{"formula": "a-InGaZnO₄ (low density, 5.24 g/cc)", "case": "O vacancy holding one H (charge 0; as H on metal; the missing O was bonded to 1 In, 1 Ga and 1 Zn; nearest metals Zn at 2.1 Å, Ga at 2.2 Å, In at 2.3 Å, Zn at 2.8 Å and In at 3.0 Å)", "xc": "LAK on r2SCAN geometries", "remark": "not checked against measurements; a learned potential made the glass; this form is never the stable one in HSE06", "In, Ga and H hyperfine-induced ESR width (SD of the full spectrum about its centre) [mT]": 696.7, "square root of the second central moment of the full EPR spectrum due to In, Ga and H hyperfine interactions without the nucleus contributing most [mT]": 8.1, "spin participation ratio (as a fraction of a cell of about 170 atoms)": 0.026}
{"formula": "TiN(111), with a full layer of O in the places of the next N, and H on one O in three", "case": "reaction O-H* + MoOCl4 → O-MoOCl3* + HCl, 0.93 nm² cell", "xc": "RPBE//r2SCAN+rVV10", "remark": "r2SCAN+rVV10 missed its lab check on barriers; a lower path may exist", "transition-state level, with the zero of energy at the separated reactants [eV]": 0.22}
{"formula": "perovskite modification of CaTiO₃", "case": "(111) film clamped to the lattice of SrRuO3, space group Pc, pseudocubic axes a ≤ b ≤ c, single domain at 0 K and fixed strain", "xc": "r2SCAN+rVV10 with PBEsol's Born charges and ε∞", "remark": "this method missed its lab check; the cell is polar, so this may be a frozen ferroelectric's response; r2SCAN+rVV10 overestimates undoped CaTiO3's permittivity", "Tr(ε_static)/3": 167, "static dielectric constant perpendicular to the film": 155, "a-axis static dielectric constant": 213, "static κ along the b axis": 213, "static relative permittivity along the c axis": 73.1}
{"formula": "ZrO₂:Si (P21/c monoclinic, Si on 6.25% of cation sites) with the dopants filling neighbouring cation layers in turn, the layers normal to the b axis of the polar phase", "case": "supercell of Zr₃₀Si₂O₆₄, σij = 0 for all components", "xc": "r2SCAN+rVV10", "remark": "not checked against measurements; the monoclinic phase is strongly distorted", "smallest of the three pseudocubic lattice parameters [Å]": 5.118, "intermediate pseudocubic lattice parameter [Å]": 5.135, "long-axis lattice parameter of the pseudocubic cell [Å]": 5.360}
{"formula": "gas-phase dissociative electron attachment e⁻ + InMe(OtBu) → InMe⁻ + OtBu", "xc": "r2SCAN-D4//ωB97X-D3(BJ)", "remark": "not checked against measurements", "thermodynamic threshold (T = 0 K) [eV]": 1.72}
{"formula": "gas-phase dissociative electron attachment e⁻ + HfCl3(OtBu) → HfCl2(OtBu)⁻ + Cl", "xc": "B2GP-PLYP-D3(BJ)//ωB97X-D3(BJ)", "remark": "not checked against measurements", "thermodynamic threshold (T = 0 K) [eV]": 4.42}
{"formula": "the first transition state in the aqueous oxidation of the Si-Si bond of Si(SiH3)2(OH)-SiH3 (a cluster model of silicon) by peracetic acid", "case": "3 further explicit waters, etchant at 1 mol/L, multistep oxidation; at this point: Si-O forms", "xc": "ωB97M-V/SMD//B3LYP-D4", "Wiberg index of the scissile Si–Si bond to the leaving group": 0.89, "IAO atomic charge at the Si centre [e]": 0.59, "intrinsic atomic orbital (IAO) charge of the departing silicon [e]": 0.25, "Wiberg bond index (WBI) for the incipient Si–O bond": 0.21}
{"formula": "amorphous In₂O₃ (a-In₂O₃)", "case": "O atom (bonded to 3 In at 2.06 to 2.13 Å), undefected host, quenched structure no. 4", "xc": "HSE06 on r2SCAN geometries", "remark": "such values missed their lab check; a learned potential made the glass", "oxygen-17 quadrupolar coupling C_Q [MHz]": 5.63}
{"formula": "a free-standing (100) film of 8 cation layers cut from polar orthorhombic (Pca21) HfO2", "case": "polar axis c, in-plane lattice relaxed, with areas as cut, bare", "xc": "HSE06 on r2SCAN+rVV10 geometries", "remark": "not checked against measurements; the k-mesh can miss a band edge", "average ionization potential of the two surfaces [eV]": 8.79, "EA (average of both surfaces) [eV]": 3.03, "computed energy band gap (counting any surface states) [eV]": 5.77}
{"formula": "vaporization of solid SnCl₂ to SnCl₂(g)", "case": "chain structure, space group Pnma, 4 formula units per primitive cell", "xc": "r2SCAN+rVV10//rev-vdW-DF2", "remark": "the same calculation in rev-vdW-DF2 missed its lab check on differences between like compounds", "magnitude of the static lattice energy (vibrations neglected) [kJ/mol]": 137.4, "subl. enthalpy (298 K) [kJ/mol]": 132.8}
{"formula": "CH₃ on Rh(111)", "case": "supercell area of 1.01 nm²", "xc": "RPBE//rev-vdW-DF2", "mean energy of adsorption per adsorbed species at 9.9 nm⁻² (more negative = stronger binding, zero = unbound) [eV]": -1.05}
{"formula": "amorphous SiO2 with 4.1 Si-CH3 per nm²", "case": "tricarbonyl(trimethylenemethane)ruthenium adsorbed, 1.45 nm² cell, gas at 10 Pa", "xc": "transition-state theory on rev-vdW-DF2//r2SCAN+rVV10", "remark": "not checked against measurements; one patch of a glass that a learned potential made; the slab may have a lower form", "base-10 logarithm of the equilibrium fractional coverage of the intact adsorbate at 250 °C, without reactions": -9.1}
{"formula": "reaction cyclo[C(CH(CH3)2)CHCHC(CH3)(O)CHCH]* → cymene* + O* on Ru(10-15)", "case": "cymene: p-cymene", "xc": "rev-vdW-DF2", "remark": "not checked against measurements", "reaction energy with each species adsorbed separately [eV]": -1.36}
{"formula": "amorphous In-Zn oxide (In:Zn = 1:1)", "case": "O atom (bonded to 2 In and 2 Zn; 3.33 Å from the defect) at an O vacancy (charge 0; the missing O was bonded to 1 In and 3 Zn; nearest metals In at 1.7 Å, Zn at 1.7 Å, Zn at 1.7 Å, Zn at 2.6 Å and Zn at 3.3 Å)", "xc": "HSE06 on r2SCAN geometries", "remark": "such values missed their lab check; a learned potential made the glass", "oxygen-17 quadrupolar coupling C_Q [MHz]": 1.65}
{"formula": "the gas-phase reaction NH3 + Si(OH)(OSiH3)3 → H2O + Si(NH2)(OSiH3)3", "case": "second reactant: a molecular model of a lone silanol; surface modeled: silica", "xc": "PW6B95-D3(BJ)//ωB97X-D3(BJ)", "remark": "not checked against measurements", "molar reaction enthalpy ΔrH at T = 298 K [kJ/mol]": 43.5}
{"formula": "OH-terminated wurtzite ZnO(0001) with a bridging hydroxyl density of 5.6 nm⁻²", "case": "reaction O-H* + SiMe3(NMe2) → O-SiMe3* + HNMe2 (SiMe3(NMe2) = (dimethylamino)trimethylsilane), 1.08 nm² supercell, gas pressure 10 Pa", "xc": "transition-state theory on rev-vdW-DF2//r2SCAN+rVV10", "remark": "this method missed its lab check on sticking probabilities; a lower path may exist; includes a rearrangement of the surface; the polar slab has an unscreened field; with estimated vibrations", "log₁₀ of the net reaction rate per surface site (s⁻¹) at 150 °C, side reactions ignored": -5.3, "log₁₀ of the net reaction rate per surface site (s⁻¹) at 250 °C, side reactions ignored": -5.0, "log₁₀ of the net reaction rate per surface site (s⁻¹) at 350 °C, side reactions ignored": -4.7, "log₁₀ of the net reaction rate per surface site (s⁻¹) at 450 °C, side reactions ignored": -4.5}
{"formula": "InMe3 adsorbed on β-Si3N4(0001) with 6.0 F and 6.0 NH per nm²", "case": "intact molecule, surface coverage 0.67 nm^-2", "xc": "r2SCAN+rVV10", "remark": "not checked against measurements", "binding energy to the surface (negative if bound) [eV]": -0.59}
{"formula": "the gas-phase dissociation GaBr3(NCMe) → GaBr3 + MeCN", "case": "NCMe: acetonitrile", "xc": "B2GP-PLYP-D3(BJ)//ωB97X-D3(BJ)", "remark": "not checked against measurements", "D_0 [eV]": 0.88}
{"formula": "Ga-P bond breaking by HBr(aq) in GaP modeled as a GaCl₂(H₂O)-PH₂ cluster", "case": "3 additional explicit water molecules, 1 M preassociated etchant, incoming ligand binds to the metal first", "xc": "r2SCAN-D4/SMD//B3LYP-D4", "remark": "this method missed its lab check; includes the metal's uptake of water; the metal may hold too few waters", "G(reactant complex) − G(separated reactants) at 25 °C [kJ/mol]": 10.2, "relative Gibbs free energy of transition state 1 (H transfer, 25 °C, separated reactants = 0) [kJ/mol]": 26.2, "Gibbs energy of the first intermediate relative to the separated reactants (with the bond whole and no new group other than water on the metal, 25 °C) [kJ/mol]": 5.0, "ΔG(separated reactants → transition state 2) for forming the Ga–Br bond at 25 °C [kJ/mol]": 15.5, "ΔG of the second intermediate vs. separated reactants (bond intact, new ligand other than H2O on the metal, 25 °C) [kJ/mol]": -7.4, "G_rel of the product complex (25 °C, reference: infinitely separated reactants) [kJ/mol]": -23.5}
{"formula": "InP (indium(III) phosphide)", "case": "chlorine interstitial defect", "xc": "r2SCAN+rVV10", "chlorine Bader net charge at a total defect charge of +1 [e]": -0.60, "chlorine Bader net charge at a total defect charge of -1 [e]": -0.74}
{"formula": "the reaction Al(CH3)(Cp)* → Al(CH3)* + (Cp)* on Al/Co-terminated CoAl(110)", "xc": "RPBE//rev-vdW-DF2", "remark": "may include the slab's own magnetism", "ETS − EIS, with the adsorbed reactant as initial state [eV]": 0.38}
{"formula": "amorphous In-Ga-Zn-O (In:Ga:Zn = 5:1:6)", "case": "O atom (neighbours Zn at 1.99 Å (which has 4 O), Zn at 2.05 Å (4 O), In at 2.12 Å (5 O), In at 2.20 Å (6 O)), sample 1, generated by quenching, no defect introduced, smeared by 1 eV, energy axis anchored to the peak position measured for ZnO", "xc": "r2SCAN with half a core hole", "remark": "not checked against measurements; a learned potential made the glass", "σ_peak (O K-edge absorption, 1st of 3 peaks) [Mb]": 1.24, "O K-edge XAS peak cross-section (peak 2 of 3) [Mb]": 0.87, "O K-edge absorption cross section at the 3rd of 3 peaks [Mb]": 0.74}
{"formula": "cubic NiAl (nickel monoaluminide)", "sg": "#221", "case": "hydrogen interstitial defect, energetically preferred site, H with 2 neighboring Ni", "xc": "r2SCAN meta-GGA", "remark": "rough, from a coarse k-mesh", "V_rel [Å^3]": 3.3}
{"formula": "CsCl-type RuGa", "case": "geometry optimized at the r²SCAN level", "xc": "DFT (PBEsol)", "ρ₀ × λ, isotropic constant electron mean free path [×10⁻¹⁶ Ω m²]": 5.72}
{"formula": "H₂ adsorbed on the Si-terminated NiSi₂(111) surface", "xc": "RPBE//rev-vdW-DF2", "remark": "the same calculation in rev-vdW-DF2 missed its lab check", "ΔE_ads (negative for stable adsorption) [eV]": 0.02}
{"formula": "neutral Y atom interacting with a neutral Xe atom in vacuum", "case": "most stable electronic state found, E = 0 for the dissociated atoms", "xc": "scalar-relativistic ωB97M-V", "remark": "not checked against measurements", "V(r = 2.4 Å) [eV]": 2.516, "V(r = 2.6 Å) [eV]": 1.294, "V(r = 2.8 Å) [eV]": 0.683, "V(r = 3 Å) [eV]": 0.376, "V(r = 3.25 Å) [eV]": 0.187, "V(r = 3.5 Å) [eV]": 0.089}
{"formula": "cubic Ta (tantalum metal)", "sg": "#229", "case": "germanium on a lattice site", "xc": "r2SCAN meta-GGA", "remark": "the same calculation in PBEsol missed its lab check", "diagonal component of the isotropic elastic dipole tensor, P11 = P22 = P33 (positive for lattice expansion) [eV]": -3.8}
{"formula": "ZnSe (zinc(II) selenide)", "case": "beryllium dopant on a zinc site, electrically neutral", "xc": "HSE06 (partly with r2SCAN force constants) + T-matrix and Boltzmann transport", "remark": "the same calculation in r2SCAN missed its lab check; a lower structure may have been missed; this charge state may not be the stable one", "defect density threshold for 10% suppression of κph at T = 300 K [cm⁻³]": 5.8e+19}
{"formula": "gaseous WCpH", "case": "name: (cyclopentadienyl)hydridotungsten", "xc": "ωB97X-D3(BJ)", "Hirshfeld partial charge on tungsten [e]": 0.31, "Hirshfeld charge on the Cp ligand [e]": -0.13, "Hirshfeld charge of the lone H atom attached to the central W atom [e]": -0.18, "spin population (Hirshfeld) of the tungsten atom": 1.74, "Hirshfeld spin population on the Cp ligand": 0.25, "Hirshfeld spin population of the monatomic H ligand on the central W": 0.01}
{"formula": "amorphous Ga₂O₃ (a-Ga₂O₃)", "case": "O atom (bonded to 3 Ga; 3.06 Å from the defect) at interstitial H (charge -1; as a hydroxyl; nearest metals Ga at 2.4 Å, Ga at 2.4 Å, Ga at 2.8 Å, Ga at 3.2 Å and Ga at 3.4 Å)", "xc": "r2SCAN meta-GGA", "remark": "such values missed their lab check; a learned potential made the glass; metals trap two of the electrons, and in HSE06 such forms are almost never as stable as charge +1; includes a lasting rearrangement of the glass", "oxygen-17 quadrupolar coupling C_Q [MHz]": 6.28, "quadrupolar asymmetry parameter ηQ": 0.24}
{"formula": "(101̄0) surface of AlN with one NH₂ group bound to each outermost aluminum atom and one hydrogen atom to each outermost nitrogen atom", "case": "Hf atom (in C9H24HfN3; bonded to 3 N, and to 2 N of the surface) of the adsorbed product of the step N-H* + Hf(NEtMe)4 → N-Hf(NEtMe)3* + HNEtMe, at a coverage of 1.08/nm²", "xc": "HSE06 ΔSCF on r2SCAN+rVV10 geometries", "remark": "not checked against measurements; the product may have lower forms; less sure for a transition metal in a compound", "ΔEB(Hf 4f7/2) relative to Hf with 4 N nearest neighbors in gas-phase Hf(NEtMe)4 [eV]": -1.09}
{"formula": "vacancy-compensated Ba-doped Pca2₁ HfO₂, Ba on 3.12% of cation sites and vacancies on 1.56% of O sites", "case": "film orientation (111), biaxial strain +2%, alloy model: one Hf₃₁BaO₆₃ SQS, domain state: single, tensor axes: 1 = long axis, 3 = P direction from the fluorite reference", "xc": "DFT-LDA", "remark": "not checked against measurements", "piezoelectric constant e33 [C/m²]": -1.35, "piezoelectric constant e31 [C/m²]": -1.81, "piezoelectric constant e32 [C/m²]": -1.58, "piezoelectric constant e15 [C/m²]": -0.33, "piezoelectric constant e24 [C/m²]": 0.60}